{"compound": "CoSi2", "space_group": "Fm-3m, no. 225", "system": "one H atom captured by the Co monovacancy", "method": "PBEsol on rescaled r2SCAN geometries", "remark": "not checked against measurements", "common logarithm of the vacancy content per matrix atom that puts half of the H in H–vacancy complexes at 100 °C": -5.6, "common logarithm of the vacancy content per matrix atom that puts half of the H in H–vacancy complexes at 400 °C": -3.5, "common logarithm of the vacancy content per matrix atom that puts half of the H in H–vacancy complexes at 800 °C": -2.5}
{"compound": "amorphous InGaZnO4 of low density (5.24 g/cm³)", "system": "O atom (neighbours In at 2.12 Å (which has 6 O), In at 2.14 Å (5 O), In at 2.15 Å (6 O)), defect-free, quenched sample 8, 1 eV broadening, energy scale calibrated to ZnO's measured peak", "method": "r2SCAN with a full core hole", "remark": "such values missed their lab check; a learned potential made the glass", "oxygen K-edge XAS onset (0.25 Mb cross-section threshold) [eV]": 531.14, "centre of gravity of the oxygen K-edge X-ray absorption spectrum over 528–548 eV [eV]": 538.06, "O K-edge XAS peak position (1st of 2 peaks) [eV]": 532.7, "hν at the 2nd of 2 O K-edge absorption maxima [eV]": 538.8}
{"compound": "interstitial H near the interface of SiO2 on relaxed Si0.75Ge0.25(001)", "system": "5.8 Å into the amorphous SiO2 from interface 2, bonded to 1 O at charge +1, bonded to 1 Si at charge -1", "method": "HISS", "remark": "one site in one model; a metastable level in HSE06; its depth differs with its charge; the same calculation in HSE06 missed its lab check", "ε(0/-1) − E_VBM, Si0.75Ge0.25 [eV]": 0.14}
{"compound": "HfO2(-111) (monoclinic, hydroxylated, 2.3 terminal OH nm⁻² + 2.3 bridging OH nm⁻²)", "system": "C atom (in C6H14O3V; bonded to 3 H and C; one of 4 alike) of the adsorbed product of the step O-H* + VO(OiPr)3 → O-VO(OiPr)2* + iPrOH, surface coverage 0.76 nm⁻²", "method": "r2SCAN ΔSCF on r2SCAN+rVV10 geometries", "remark": "its lab check passed, but had no case like this; the product may have lower forms", "C 1s BE (vs. E_vac of the adsorbate-free surface, one-point calibration to experiment) [eV]": 289.63}
{"compound": "amorphous In-Ga-Zn oxide (In:Ga:Zn = 4:1:1)", "system": "In atom (bonded to 5 O; 2.63 Å from the defect) at an O vacancy (charge +2; the missing O was bonded to 3 In and 1 Ga; nearest metals Ga at 2.3 Å, In at 2.6 Å, In at 2.6 Å, In at 2.6 Å and Zn at 2.7 Å)", "method": "LAK on r2SCAN geometries", "remark": "such values missed their lab check, which had only other elements; a learned potential made the glass", "¹¹⁵In nuclear quadrupole coupling constant (C_Q) [MHz]": 265}
{"compound": "isolated Ag adatom at the B-type step (triangular microfacet) on Ru(0001)", "method": "transition-state theory on r2SCAN+rVV10 with PBEsol's prefactor", "remark": "this method missed its lab check on barriers; the slab's magnetism may be an artefact", "Γ_edge per path for hops along the step foot at 25 °C [s⁻¹]": 390000, "Γ_edge per path for hops along the step foot at 100 °C [s⁻¹]": 8.4e+06, "Γ_edge per path for hops along the step foot at 250 °C [s⁻¹]": 2.8e+08, "Γ_edge per path for hops along the step foot at 400 °C [s⁻¹]": 1.9e+09}
{"compound": "an O vacancy near the interface of SiO2 on Si(001)", "system": "0.1 Å into the Si from interface 1, total charge +1, reaction: Si-H-Si → Si-Si + H on a nearby anion", "method": "HSE", "remark": "one path at one site in one model; more than one step, with one saddle converged; the products have a lower arrangement; not checked against measurements", "reverse reaction barrier [eV]": 0.76}
{"compound": "complex of GaH2(CH3) with AlH2(CH3) formed when GaH(CH3)2 and AlH3 exchange ligands in the gas phase", "system": "spin singlet", "method": "PW6B95-D3(BJ)//ωB97X-D3(BJ)", "remark": "not checked against measurements", "ΔH_298 with respect to the isolated reactants [kJ/mol]": -141.2}
{"compound": "polar orthorhombic (Pca21) HfO2 with Y on 12.5% of the cation sites and compensating vacancies on 3.12% of the O sites", "system": "(111) film at +2% biaxial strain, one quasi-random Hf28Y4O62 cell, uniform polarization reversal through the tetragonal structure", "method": "GGA-PBEsol", "remark": "not checked against measurements", "ΔE_sw (switching barrier) [meV per formula unit]": 31.6, "ΔE between final and initial polarization states, E_final − E_initial, with dopants kept on their original sites [meV per formula unit]": 27.3, "P_sp (half the switching charge along c) [μC/cm2]": 37.0}
{"compound": "gas-phase ligand exchange Ta((CH3)3CN)(N(CH3)2)3 + SiH2I2 → Ta((CH3)3CN)(N(CH3)2)2I + SiH2IN(CH3)2", "method": "ωB97X-D3(BJ)", "entropy of reaction at 298 K and 1 bar [J/(mol K)]": 8.2, "ΔZPE of reaction [kJ/mol]": 5.1}
{"compound": "c-In2O3", "system": "In-site Mn, at the In site with 6 O neighbors (average distance 2.18 Å), spin moment 3 μB in the +1 charge state and 4 μB in the 0 charge state, with the 0 charge state in a metastable structure", "method": "r²SCAN", "remark": "one charge would lose its carrier to a band; such barriers missed their lab check, and real ones can be far lower", "ΔE_b for electron capture, q = +1 (classical, from potential energy curves along the configuration coordinate) [eV]": 0.36}
{"compound": "amorphous In-Ga oxide (In:Ga = 1:5)", "system": "O atom (bonded to 1 In and 2 Ga; 3.82 Å from the defect) at interstitial H (charge +1; as a hydroxyl; nearest metals Ga at 2.3 Å, Ga at 2.5 Å, In at 2.5 Å, Ga at 2.6 Å and Ga at 3.0 Å)", "method": "r²SCAN", "remark": "not checked against measurements; a learned potential made the glass; without the cell's charged background, about 0.2 eV higher per unit of positive charge; with the core hole its sign may differ", "O 1s binding energy shift in the initial-state approximation, relative to the O mean in the pristine film [eV]": -0.07, "ΔE_B(O 1s, initial state) with respect to the same site in the defect-free cell [eV]": -0.06}
{"compound": "isolated Ne atom on unsupported monolayer WSe2 (1H phase) with one upper-surface Se vacancy", "method": "rev-vdW-DF2 on r2SCAN+rVV10 geometries", "remark": "r2SCAN+rVV10 missed its lab check on the few such cases measured", "adsorption energy in the physisorption well on the upper side, negative if bound [eV]": -0.061}
{"compound": "amorphous ZrF4 model", "system": "reaction Zr* + 4 F* + 4 HBr(g) → Zr vacancy + ZrBr4(g) + 4 HF(g) at a top Zr atom (originally bonded to 6 F), 1.39 nm^2 surface supercell", "method": "r2SCAN+rVV10", "remark": "this method missed its lab check on which materials etch; one site of one small amorphous model", "net reaction energy per atom removed [eV]": 3.67}
{"compound": "tetragonal GeO2", "system": "Ge-site Os, charge +1, spin 3/2, about D2h symmetry, nucleus: O with 2 Ge at 1.89 Å and 1 Os at 1.94 Å, 1.94 Å from the atom with the most spin, mean of 2 alike", "method": "HSE", "remark": "the ground state is unsure", "spin-up minus spin-down p occupation in the atom's PAW sphere [electrons]": 0.059}
{"compound": "a-SiO2 with F coverage of 4.1 nm⁻²", "system": "O atom (bonded to H and P; donating an H bond to O) of intact adsorbed BuPO3H2, surface coverage 0.69 nm⁻²", "method": "r2SCAN+rVV10", "remark": "one small patch, and a learned potential made the glass; the surface is metastable, as it has a lower form", "internuclear distance of the oxygen-hydrogen bond [Å]": 1.00, "internuclear distance of the oxygen-phosphorus bond [Å]": 1.56, "H···O distance of the donated hydrogen bond [Å]": 1.74, "height above the topmost non-hydrogen atom of the adsorbate-free surface [Å]": -2.7}
{"compound": "Mo3Si", "space_group": "Pm-3n, no. 223", "system": "freestanding 1.16-nm-thick (100)-oriented thin film, 9 atomic planes, top and bottom surfaces both Mo/Si-terminated, 300 K, in-plane transport along the more conductive <100> direction", "method": "RPBE on rescaled r2SCAN geometries", "remark": "not checked against measurements", "width-normalized ballistic conductance [G₀/nm]": 12.2, "Sharvin conductance per unit area [×10¹⁵ S/m²]": 0.810, "ballistic conductance per area normalized to the bulk value": 1.01, "σ/σ_bulk (same constant τ)": 0.842}
{"compound": "HfSiO4", "space_group": "I41/amd", "system": "F on O's site next to P on Si's site, charge +1, spin 1/2, about Cs symmetry, nucleus: O with 1 Si at 1.64 Å and 2 Hf at 2.13 to 2.28 Å, 2.78 Å from the atom with the most spin, mean of 2 alike", "method": "HSE", "remark": "this charge is never the stable one", "spin-up minus spin-down p occupation in the atom's PAW sphere [electrons]": 0.037}
{"compound": "normal Si–Si bond plus one extra H atom near the interface of SiO2 with strain-relaxed Si0.25Ge0.75(001)", "system": "Si0.25Ge0.75 side of interface 2, d = 0.7 Å", "method": "HSE", "remark": "one site in one model; not checked against measurements", "binding energy of H referenced to interstitial H (8.6 Å into Si0.25Ge0.75), Fermi energy at the VBM of Si0.25Ge0.75, positive = bound [eV]": 0.53}
{"compound": "ZrB2", "space_group": "P6/mmm, no. 191", "system": "AlB2 prototype, [10-10] tensile loading, all other stresses zero", "method": "r²SCAN", "E_strain at tensile strain ε = 1% [meV per atom]": 1.7, "E_strain at tensile strain ε = 2.5% [meV per atom]": 10.2, "E_strain at tensile strain ε = 5% [meV per atom]": 38.4, "E_strain at tensile strain ε = 7.5% [meV per atom]": 79.0, "E_strain at tensile strain ε = 8.8% [meV per atom]": 101.9, "E_strain at tensile strain ε = 10% [meV per atom]": 125.7}
{"compound": "HfF4 (-111)", "system": "reaction Hf(Me2amd)3* + F* → Hf vacancy + HfF(Me2amd)3(g) (Me2amd = N,N'-dimethylacetamidinate) at a top Hf atom (originally bonded to 6 F), 1.78 nm^2 surface supercell", "method": "HSE06-D3(BJ)//r2SCAN+rVV10", "remark": "not checked against measurements; a state may be metastable", "desorption energy of the volatile etch product [eV]": 3.38}
{"compound": "interstitial H in amorphous In-Sn oxide (In:Sn = 5:1)", "system": "Fermi level at the conduction band minimum, against ½H2", "method": "HSE", "remark": "a learned potential made the glass; the activation energy is too high, to judge by measurements on In-Ga-Zn oxides", "SD over samples of E_f,min + E_m,LR, q = +1 [eV]": 0.07}
{"compound": "amorphous In-Ga-Zn oxide (In:Ga:Zn = 5:1:3)", "system": "O atom (neighbours Ga at 1.82 Å (which has 4 O), In at 2.07 Å (5 O), In at 2.19 Å (6 O)), defect-free, quenched sample 5, 1 eV broadening, energy scale calibrated to ZnO's measured peak", "method": "LAK with a full core hole on r2SCAN geometries", "remark": "such values missed their lab check; a learned potential made the glass", "oxygen K-edge XAS onset (0.25 Mb cross-section threshold) [eV]": 531.95, "centre of gravity of the oxygen K-edge X-ray absorption spectrum over 528–548 eV [eV]": 538.83, "O K-edge XAS peak position (1st of 4 peaks) [eV]": 533.8, "hν at the 2nd of 4 O K-edge absorption maxima [eV]": 536.9, "O K-edge XANES peak position (peak 3 of 4) [eV]": 539.9, "position of the 4th of 4 absorption peaks at the O K edge [eV]": 543.0}
{"compound": "β-Si3N4(0001) surface with 6.0 NH2 and 6.0 NH groups per nm²", "system": "surface N atom (bonded to H and Si, and to Si of the adsorbate; accepting an H bond from N, donating an H bond to N; level with the adsorbate-free surface's top heavy atom) beside the adsorbed product of the step N-SiH2(NHtBu)* + NH2 → N-SiH(NH2)(NHtBu)* + H (earlier: SiH2(NHtBu)2 binds at N-H and loses NHtBu as tBuNH2), surface coverage 0.67 nm⁻²", "method": "r2SCAN+rVV10", "remark": "the product may have lower forms", "internuclear distance of the nitrogen-hydrogen bond [Å]": 1.02, "internuclear distance of the nitrogen-silicon bond [Å]": 1.73, "N–Si bond length to the adsorbate [Å]": 1.71, "d(H···A) of the H-bond accepted from N [Å]": 2.36, "H···N distance of the donated hydrogen bond [Å]": 1.97}
{"compound": "C", "space_group": "Fd-3m, no. 227", "system": "complex formed by the vacancy and a substitutional Se atom, ground-state configuration along the migration path", "method": "GGA-PBEsol", "remark": "depends on the cell's size; a rival form or path lies close; the same calculation in r2SCAN missed its lab check", "P_min (q = 0), lowest principal value of the elastic dipole tensor P_ij (P > 0 for expansion) [eV]": -18.0, "intermediate eigenvalue of the elastic dipole tensor in charge state 0 (positive for lattice expansion) [eV]": 30.3, "highest principal component of the elastic dipole tensor, P_max (charge state 0, positive for expansion of the host) [eV]": 30.3}
{"compound": "ZrSiO4", "space_group": "I41/amd, no. 141", "system": "Zr-site Ru, growth conditions chosen to minimise the dopant's formation energy, chemical potentials of -1.39 eV (Ru) and -9.29 eV (Zr) referenced to the elements", "method": "r2SCAN with HSE06 band edges", "remark": "an unsure finite-size correction; not checked against measurements", "charge-state -4 formation energy (E_F at the VB maximum) [eV]": 22.39}
{"compound": "gaseous Mn(CO)3", "system": "name: tricarbonylmanganese", "method": "binary-encounter-Bethe (BEB) theory on G0W0 levels//ωB97X-D3(BJ)", "remark": "not checked against measurements", "σ_ion (total, electron impact, 8 eV) [Å²]": 0.191, "σ_ion (total, electron impact, 10 eV) [Å²]": 0.724, "σ_ion (total, electron impact, 12 eV) [Å²]": 1.31, "σ_ion (total, electron impact, 15 eV) [Å²]": 2.09, "σ_ion (total, electron impact, 20 eV) [Å²]": 4.42, "σ_ion (total, electron impact, 30 eV) [Å²]": 8.42}
{"compound": "amorphous In-Zn-O with In:Zn = 1:2", "system": "O atom (bonded to 2 In and 1 Zn; 2.68 Å from the defect) at interstitial H (charge -1; as a hydroxyl; nearest metals Zn at 2.4 Å, Zn at 2.4 Å, Zn at 2.4 Å, Zn at 2.4 Å and In at 2.5 Å)", "method": "r²SCAN", "remark": "such values missed their lab check; a learned potential made the glass; it may ionize in a larger cell; metals trap two of the electrons, and in HSE06 such forms are almost never as stable as charge +1", "nuclear quadrupole coupling constant C_Q of ¹⁷O [MHz]": 4.57, "quadrupole asymmetry parameter η": 0.60}
{"compound": "α-Ga2O3 (R-3c) with Hf on 6.25% of the Ga sites (2.6×10²¹ cm⁻³)", "system": "periodic array of neutral dopants, at the undoped r2SCAN lattice", "method": "r²SCAN", "remark": "not checked against measurements", "mean Δa/a_0 (free cell) [%]": 1.148, "eigenstrain along the c axis [%]": 1.102, "linear strain transverse to c on releasing the cell constraint [%]": 1.171, "(Δa/a)/N_dopant [Å³]": 4.43, "calculated E_g(strained) − E_g(unstrained) for the dopant-induced lattice strain alone [eV]": -0.386}
{"compound": "amorphous In-Ga-O with In:Ga = 1:2", "system": "O atom (bonded to 3 In and 1 Ga; 3.22 Å from the defect) at interstitial H (charge +1; as a hydroxyl; nearest metals Ga at 2.3 Å, In at 2.4 Å, In at 2.6 Å, Ga at 2.7 Å and In at 2.9 Å)", "method": "r²SCAN", "remark": "such values missed their lab check; a learned potential made the glass; the sign means little, as η is near 1", "nuclear quadrupole coupling constant C_Q of ¹⁷O [MHz]": 1.54, "quadrupole asymmetry parameter η": 0.95}
{"compound": "Ga2O3 with an amorphous structure", "system": "O atom (bonded to 3 Ga; 2.86 Å from the defect) at an O vacancy (charge 0; the missing O was bonded to 3 Ga; nearest metals Ga at 1.7 Å, Ga at 1.7 Å, Ga at 2.1 Å, Ga at 3.1 Å and Ga at 3.2 Å)", "method": "HSE06 on r2SCAN geometries", "remark": "such values missed their lab check; a learned potential made the glass", "nuclear quadrupole coupling constant C_Q of ¹⁷O [MHz]": 5.84}
{"compound": "uncoated θ-TaN(0001) whose outermost layer is Ta", "system": "ordered monolayer of the phosphonic acid C10H6F17O3P (R-PO(OH)2 → RPO3H* + ½ H2, R = 1H,1H,2H,2H-perfluorodecyl)", "method": "rev-vdW-DF2", "remark": "not checked against measurements; the uncoated surface has a lower, rebuilt form; a small difference, which magnifies errors; at one density or more, a packing that reacted further is lower, so the layer may not last", "incremental reaction energy per added molecule (2.69 → 3.36 nm⁻², negative if exothermic) [eV]": -3.3}